Calculated properties

Formula; Space group; Theory; Result
barium manganese tantalate; P3̄m1, trigonal; r²SCAN+U; bulk modulus K 147 GPa
YPdAg₂; I4/mmm, tetragonal; DFT-r2SCAN; "imaginary part of the interband dielectric function at 3 eV 14; imaginary part of the interband dielectric function at 5 eV 7.2"
SFMO; P2₁/c, monoclinic; r²SCAN+U; "electron effective mass me* along the b direction 0.49 m_e; electron effective mass along the a axis 0.55 m_e; conduction-band effective mass normal to the (001) plane 28 m_e"
molybdenum pentoxide; I4̄, tetragonal; r²SCAN+U; stiffness coefficient c16 -18.8 GPa
La₂Cu₄Ge₃As; P4mm, tetragonal; DFT-r2SCAN; "main component Vzz of the EFG tensor at As 12.8 ×10²¹ V/m²; arsenic electric field gradient (EFG) asymmetry parameter 0.00; absolute value of the nuclear quadrupole coupling constant of arsenic 96.3 MHz; highest As NQR frequency 48.2 MHz"
Y₂ZnGa₉; P4/mmm, tetragonal; DFT-r2SCAN; "Ga 4p orbital occupancy per atom 2.0; centroid of the occupied Ga 4p PDOS (EF = 0) -3.80 eV"
Ca2Au6Sn3; P-62m; DFT-r2SCAN; "reflectance at 450 nm 48 %; reflectance at 550 nm 64 %; reflectance at 633 nm 62 %; reflectance at 650 nm 63 %"
Na2BaZnSb2; Pmc21; r²SCAN+rVV10; "Sb 5p orbital occupancy per atom 4.7; occupied Sb 5p band center relative to the valence band maximum -1.63 eV"